DFT results

vacant oxygen site near the boundary between amorphous SiO2 and the (-201) face of β-phase Ga2O3, 3.0 Å into β-Ga2O3 from interface 2, site bonded to 4 Ga / DFT-r2SCAN (remark: one site in one model; a metastable level in HSE06; the same calculation in HSE06 missed its lab check) / ε(+1/0) − E_VBM(β-Ga2O3) 1.83 eV
Cl on O's site in amorphous In-Zn oxide (In:Zn = 1:1), at an O site originally bonded to In at 2.08 Å, In at 2.12 Å, In at 2.15 Å, Fermi level at the conduction band minimum, against ½Cl2 and ½O2 / HISS (remark: a learned potential made the glass; not checked against measurements; one site in one model; may include the glass's own relaxation; includes a lasting rearrangement of the glass) / formation energy of the defect in the +1 charge state 1.53 eV